formula & space group & system & functional & ionization potential [eV] \\
\hline
La$_3$SiN$_4$F(100) surface & No. 62 & terminated by NF over 2 La, from the bulk band edges & HSE06 & 4.49 \\
YCuS$_2$(001) surface & No. 62 & terminated by Cu over half a layer of S and 2 Y, from the bulk band edges & HSE06 & 6.12 \\
La2MgTiO6 & P21/c & (010) surface, ending in 2 O over La, from the bulk band edges & HSE06 & 7.18 \\
YAl$_3$N$_4$(31-3) surface & No. 8 & terminated by N over YAl$_3$N$_2$, from the bulk band edges & r²SCAN & 4.36 \\
Sr$_2$MgRhO$_6$(001) surface & No. 87 & terminated by MgRhO$_4$ over Sr$_2$O$_2$, from the bulk band edges & r²SCAN & 5.81 \\
rocksalt ScN(110) surface & No. 225 & terminated by half a layer of ScN over ScN, from the bulk band edges & HSE06 & 4.06 \\
ZnBeGe2N4 & I-4 & (101) surface, ending in half a plane of Zn over N, from the bulk band edges & HSE06 & 6.53 \\
GaCrTeO$_6$(101) surface & No. 102 & terminated by O over Ga, from the bulk band edges & r²SCAN+U & 6.89 \\
Li$_2$Cu$_2$TeO$_6$(001) surface & No. 12 & terminated by half a layer of Li over 2 O, pattern: 1 of 2 that end so, from the bulk band edges & HSE06 & 5.59 \\
Cd(OH)Cl(10-10) surface & No. 186 & terminated by half a layer of O$_2$H$_2$ over CdCl, from the bulk band edges & r²SCAN+rVV10 & 7.77 \\
cubic Mg$_3$P$_2$(111) surface & - & terminated by 3 Mg over 3 Mg and 3 Mg, from the bulk band edges & r²SCAN & 4.42 \\
double perovskite Ba2YBiO6 & Fm-3m & (100) surface, ending in Ba2O2 over YBiO4, from the bulk band edges & r²SCAN & 4.64 \\
antifluorite dipotassium hexachloroplatinate(331) surface & Fm$\bar{3}$m, cubic & 2 Cl (out of KCl$_3$) termination above KCl (out of KCl$_3$) and Pt, from the bulk band edges & r²SCAN+rVV10 & 7.37 \\
ordered ZnSn$_{0.5}$Ge$_{0.5}$N$_2$(101) surface & No. 82 & terminated by half a layer of Zn over N and Sn, from the bulk band edges & r²SCAN & 5.58 \\
C8H6Br2CdN4 & Cmcm & (001) surface, ending in Br over CdC8N4H6, from the bulk band edges & HSE06 & 7.81 \\
MgAs$_2$(211) surface & No. 98 & terminated by half a layer of As over MgAs, from the bulk band edges & HSE06 & 5.27 \\
C12H9I2N3Pb & Cc & (20-1) surface, ending in H over H and C2HI, from the bulk band edges & r²SCAN+rVV10 & 5.33 \\
BiRhS & P213 & (210) surface, ending in Rh over Bi2S2, from the bulk band edges & HSE06 & 5.02 \\
CsNiCl3 & P63/mmc & (21-30) surface, ending in Cl over Cl, Cs and Cl, from the bulk band edges & HSE06 & 7.53 \\
CaCrF$_5$(11-2) surface & No. 15 & terminated by F over F, F and Ca$_2$Cr$_2$F$_4$, from the bulk band edges & r²SCAN+U & 7.36 \\
Tl2TiF6 & P-3m1 & (0001) surface, ending in Tl over 3 F, from the bulk band edges & r²SCAN & 7.59 \\
Na$_2$Sn(OH)$_6$(10-11) surface & No. 148 & terminated by OH over Na, from the bulk band edges & HSE06 & 6.43 \\
SrSnTeO$_6$(11-22) surface & No. 149 & terminated by O over O, from the bulk band edges & HSE06 & 8.50 \\
BaZn(BO$_3$)F(11-20) surface & No. 174 & terminated by O over BaZnBF, from the bulk band edges & HSE06 & 7.52 \\
ilmenite NiTiO$_3$(0001) surface & - & terminated by Ni over 3 O, from the bulk band edges & HSE06 & 6.33 \\
Ca$_3$Fe$_2$O$_5$Cl$_2$(105) surface & No. 139 & terminated by half a layer of Ca over O, from the bulk band edges & r²SCAN+U+rVV10 & 4.78 \\
CaCu$_2$O$_4$(110) surface & No. 88 & terminated by half a layer of Ca over O, from the bulk band edges & HSE06 & 6.88 \\
Ag$_3$NSeO$_3$(0001) surface & No. 161 & terminated by half a layer of Ag over Se, from the bulk band edges & HSE06 & 6.21 \\
CdZn4Te4Se & Imm2 & (010) surface, ending in Te over Zn and CdSe, from the bulk band edges & HSE06 & 5.71 \\
La$_3$FeSiS$_7$(10-11) surface & No. 173 & terminated by half a layer of S over LaS, from the bulk band edges & r²SCAN & 4.47 \\
MgF$_2$(010) surface & No. 60 & terminated by 2 F over Mg, from the bulk band edges & r²SCAN & 9.36 \\
BaPbSi2O6 & Cmcm & (010) surface, ending in Ba over 4 O, from the bulk band edges & HSE06 & 5.21 \\